First-principles data

crystal	space group	system	functional	remark	electron band mass [m_0]
CsAuHgSe2	No. 67	-	r2SCAN	-	0.31
C5H9I4Hg2NO2	No. 1	-	rVV10	doubtful	0.74
W2MoSe6	P-6m2	-	rev-vdW-DF2	-	0.57
half-Heusler NbIrGe	-	-	WC	-	0.22
Ca4H6BrCl	No. 12	ε_[010] = -1.5%, uniaxial	AM05	-	0.69
PbZrO3	Amm2	-	optB88-vdW	-	0.35
NiAs-type BeSe	-	at 4 GPa	HSE06	-	0.38
GeSi11	No. 157	-	revTPSS	-	0.27
CsRbK2Sr4Bi4	No. 107	+1.6% (001) biaxial strain	GLLB-SC	-	0.21
Pb3Sb2O8	No. 12	-3% (001) biaxial strain	LDA	-	0.39
bromoform (CHBr3)	P63	at 2 GPa	r2SCAN	-	1.14
MgZnNa4Si2Se8	No. 38	at 1 GPa	PBEsol	-	0.21